Task: estimate the PBE+D3(BJ) result for ZnMg₂Cl₆ [C2/m, no. 12] (using the Mg₂CdCl₆ cell parameters).
Answer: minimum optical phonon frequency ω_min at the Γ point (imaginary modes negative) 71.84 cm^-1, mean electronic dielectric constant ε∞ 3.008 and directionally averaged long-wavelength refractive index 1.734

Q: What does CHGNet 0.3.0 (machine-learned potential) give for V₃HfO₈ [P2/m, no. 10]?
A: The minimum optical phonon frequency ω_min at the Γ point (imaginary modes negative) is 55.47 cm^-1.

Task: estimate the GGA-PBE result for NaICl₂ [R-3m, no. 166].
Answer: minimum optical phonon frequency ω_min at the Γ point (imaginary modes negative) 74.58 cm^-1

Q: What does GGA-PBEsol give for SnTiO₄ [F-43m, no. 216]?
A: The minimum optical phonon frequency ω_min at the Γ point (imaginary modes negative) is -53.54 cm^-1 and the mean electronic dielectric constant ε∞ is 2.587.

Q: What does PET-OMat-S (machine-learned potential) give for Cu₅Co₆Ru₃ [P3m1, no. 156]?
A: The minimum optical phonon frequency ω_min at the Γ point (imaginary modes negative) is 27.06 cm^-1.

Task: estimate the PET-MAD-S 1.6 (machine-learned potential) result for Hf2Au [I4/mmm] (-1.5% biaxial strain in the (001) plane).
Answer: minimum optical phonon frequency ω_min at the Γ point (imaginary modes negative) 87.00 cm^-1

Task: estimate the MACE-MPA-0 (machine-learned potential) result for AlZnCuMn [P4mm, no. 99].
Answer: minimum optical phonon frequency ω_min at the Γ point (imaginary modes negative) 130.9 cm^-1

Task: estimate the PET-MAD-S 1.6 (machine-learned potential) result for a sheet of SnS2 (+0.75% biaxial strain in its plane).
Answer: minimum optical phonon frequency ω_min at the Γ point (imaginary modes negative) 190.1 cm^-1

Q: What does SevenNet-0 (machine-learned potential) give for ordered In₀.₅Al₀.₅As₀.₅Sb₀.₅ [P3m1, no. 156] (under biaxial strain of +1.5% in the (10-10) plane, other dimensions fixed)?
A: The minimum optical phonon frequency ω_min at the Γ point (imaginary modes negative) is 56.56 cm^-1.

Task: estimate the MACE-MPA-0 (machine-learned potential) result for NiPd₂PtSi₄ [Pm, no. 6].
Answer: minimum optical phonon frequency ω_min at the Γ point (imaginary modes negative) 69.82 cm^-1

Task: estimate the GGA-PBEsol result for ReO3 [P6322].
Answer: minimum optical phonon frequency ω_min at the Γ point (imaginary modes negative) 197.5 cm^-1

Q: What does r²SCAN give for Na₃PS₂Se₂ [Fmm2, no. 42]?
A: The minimum optical phonon frequency ω_min at the Γ point (imaginary modes negative) is 71.31 cm^-1.

Q: What does PBE+D3(BJ) give for 1T-NbSe₂ (-3% equibiaxial strain in (0001))?
A: The minimum optical phonon frequency ω_min at the Γ point (imaginary modes negative) is 151.7 cm^-1.

Task: estimate the r²SCAN result for ordered Sn₀.₂₅Si₀.₇₅ [P-4m2, no. 115] (using the GeSi₃ cell parameters).
Answer: minimum optical phonon frequency ω_min at the Γ point (imaginary modes negative) 68.48 cm^-1

Task: estimate the r²SCAN result for cubic CoGe (15 GPa).
Answer: minimum optical phonon frequency ω_min at the Γ point (imaginary modes negative) 162.0 cm^-1

Task: estimate the PET-OMAD-S (machine-learned potential) result for ordered Mg₀.₂₅Zn₀.₇₅S₀.₅Te₀.₅ [P3m1, no. 156].
Answer: minimum optical phonon frequency ω_min at the Γ point (imaginary modes negative) 35.14 cm^-1